* 3C-SiC (space group F-43m): PW91 mean electronic relative permittivity 6.965, long-wavelength refractive index (mean over directions) 2.639, birefringence (extraordinary less ordinary index) 0.000; vs observed: electronic permittivity 6.5 (3C), refractive index 2.6 (zincblende); SiC (hexagonal (synthetic moissanite), P63mc): size of the birefringence 0.043 (single crystal, at 589 nm)
* orthorhombic Ba2SrTi3O9 (space group Pmm2), +1% strain applied along the [010] axis: PBE0 theoretical smallest direct gap 4.503 eV
* Cu: DFT-LDA density of states within about 0.2 eV of the Fermi level 0.296 states/eV per atom, mean Fermi velocity 10.99 10⁵ m/s
* monoclinic Ga2Al3Sb2As3 (space group Cm): DFT (PBE) hole mass (harmonic mean over directions) 0.109 m_e
* YInAlP3 (space group I4mm): DFT (PBE) formation energy -0.56 eV/atom
* BaFe2As2 (space group I4/mmm), at 20 GPa: SCAN density of states within about 0.2 eV of the Fermi level 0.430 states/eV per atom
* TiVZn6 (space group P4/mmm): DFT (r2SCAN) volume 14.0 Å³/atom
* Sc2BiSbSe4Te2, 2D slab, under an in-plane biaxial strain of -2%: DFT (r2SCAN) theoretical band gap 1.34 eV